Formula	Symmetry	Theory	Result
Cs4P3	Cmcm	r2SCAN+rVV10	average Bader charge of Cs 0.69 e; average Bader charge of P -0.93 e
Mg2Pd4Ag3	C2/m	r²SCAN	intensity reflection coefficient at 450 nm 52 %; intensity reflection coefficient at 550 nm 58 %; intensity reflection coefficient at 633 nm 61 %; intensity reflection coefficient at 650 nm 62 %
AsCl5	Pmmn	r²SCAN	r2SCAN Eg w/o SOC 1.59 eV
RbPdAlF6	Pnma	r²SCAN	mean Bader atomic volume of rubidium 27.4 Å³; mean Bader atomic volume of palladium 14.6 Å³; mean Bader atomic volume of aluminum 3.0 Å³; mean Bader atomic volume of fluorine 14.1 Å³
ScAgInSn	Pmmm	r²SCAN	ρ × λ (worst axis) 18.0 ×10⁻¹⁶ Ω m²
Sr8Sb5I	I-4	r2SCAN+rVV10 shifted to the HSE06 gap	n(0) 2.89; ε∞ 8.33; real part of the complex refractive index at 589 nm 3.95; long-wavelength Δn 0.035; birefringence value (Δn) at λ = 589 nm 0.091; direct optical absorption onset E_onset at 1 μm⁻¹ 1.94 eV
KLaCdCl6	P-31c	HSE	computed smallest direct gap 5.82 eV; computed energy gap including spin-orbit interaction 5.79 eV
Na3MnTi2Te6	C2/m	r2SCAN+rVV10 shifted to the HSE06 gap	computed onset–gap separation (E_onset − E_gap) 0.09 eV; direct optical absorption onset E_onset at 10 μm⁻¹ 1.03 eV; direct-transition absorption coefficient α(589 nm) 20 per μm; ideal solar cell efficiency for a 0.5 μm thick absorber with direct absorption only 18.3 %